Q: What does the study of doping limits (r2SCAN, against HSE06's band edges) give for In5As3Se3 (Pmm2)?
A: The EC − EF at the n-type doping limit is -0.57 eV, the p-type pinning level E_pin − E_VBM is 0.48 eV and the doping limit (lesser of n-type and p-type) is -0.57 eV.